Computed values

compound, case, functional, remark, result
(101) α-cristobalite SiO2 bearing 4.9 NH2 groups per nm², "etch step (*O)2Si(OH)2 + H2O(g) + H2O(g) → (*O)Si(OH)3 + *OH + H2O(g) (H2O breaking the Si-O back bond, with a second H2O as the proton's relay; once the site has reacted with 1 H2O), supercell cross-section 1.63 nm²", HSE06-D3(BJ)//r²SCAN+rVV10, "not checked against measurements; a better way to the gas may need less; the surface is metastable, as it has a lower form", E_des of the gaseous product 0.72 eV
(2×1) phase of Cl-covered Ge(001), "reaction P(SiH3)3(g) + Cl* → P(SiH3)2* + SiH3Cl(g) (exchange with a surface group; the two bonds swap partners) at a surface Ge atom, periodic surface cell, 2.56 nm²", RPBE//r²SCAN+rVV10, not checked against measurements; includes a rearrangement after desorption, desorption energy of the volatile product -1.32 eV
β-Si3N4(0001) with 6.0 NH2 and 6.0 NH per nm², "etch step (*N)2(*NH)SiF + HF(g) + H2O(g) → (*N)(*NH)SiF2 + *NH + H2O(g) (HF breaking the Si-N back bond (to *N), with H2O as the proton's relay), 1.50 nm² cell", ωB97M-V//r²SCAN+rVV10 with a CCSD(T) cluster correction, not checked against measurements; a better way to the gas may need less, energy to desorb the gaseous product 0.43 eV